First-principles data

Q: What does DFT-r2SCAN give for Cu3TaTeSe3 (R3m)?
A: The isochoric specific heat at 298 K is 0.258 J/(g K).

Task: estimate the r2SCAN+rVV10 result for CuLaBaTe$_3$ (P2$_1$/m, monoclinic).
Answer: isochoric specific heat at 298 K 0.203 J/(g K)